According to r2SCAN+rVV10, B₆PoO₁₂ (R-3) has a mean atomic volume of 10.4 A^3/atom. According to HSEsol, Mg₃₁BeSe₃₂ (P-43m) has a ΔHf of -1.39 eV atom⁻¹. According to DFT-r2SCAN, Li₅Ba₆Cu₅CdGe₄Si₂S₂₄ (P1) has a ΔHf of -1.24 eV atom⁻¹. According to DFT-r2SCAN, VSi₂ (I4/mmm) has a ΔHf of -0.39 eV atom⁻¹. In experiments on VSi2 (hexagonal, P6222), the formation enthalpy is -125.6 kJ/mol, or -0.4339 eV/atom. According to DFT-r2SCAN, FeNiPt (Imm2) has a net spin moment of 1.39 μ_B/atom. According to DFT-r2SCAN, ScHf₆N₈ (Fm-3m) has a rigidity modulus of 185 GPa and an elastic modulus of 447 GPa. At the r2SCAN+rVV10 level, the (10-10) surface of B8 BeTe (remark: perhaps lowered by a distortion) shows a surface formation energy of 0.30 J/m2. At the r2SCAN+rVV10 level, CdZnMn₂Te₄ (I-42m) shows a theoretical density of 5.35 g/cm^3, a signed distance to the hull of all other phases (positive above) of 17 meV/atom and a cohesive energy (E_coh) of 3.02 eV atom⁻¹. According to r2SCAN+rVV10, Cd₃I₅ (P-3m1) has a ΔHf of -0.65 eV atom⁻¹. At the DFT-r2SCAN level, Zr₅RuN₃ (P4/mmm) shows a net spin moment of 0.00 μ_B/atom. According to DFT-PBEsol, the (2 1 0) surface of BaSO₄ (Pnma) has a surface formation energy of 0.33 J/m2. At the DFT-HSE06 level, NaLuSiO₄ (Pnma) shows a ΔHf of -3.06 eV atom⁻¹.